DFT results

| formula | symmetry | system | theory | lattice constant a [Å] | mean distance from the doped site to its 4 nearest neighbours [Å] | change in volume per atom [%] |
|---|---|---|---|---|---|---|
| cubic InP | F-43m, no. 216 | As-for-P substitution, 1 of 16 replaced | DFT-PBEsol | 5.891 | 2.613 | 0.655 |